First-principles data

Within r²SCAN+rVV10, a surface O atom (bonded to 2 Hf, and to Si of the adsorbate; level with the adsorbate-free surface's top heavy atom) beside intact adsorbed SiH4 on bare m-HfO2(-111) surface (coverage 0.76 per nm²) (remark: at best metastable, as a reacted form is lower) is found to have a shortest O–Hf bond length of 2.06 Å, a length of the longest oxygen–hafnium bond of 2.19 Å and an oxygen–silicon bond distance to the adsorbate of 1.73 Å.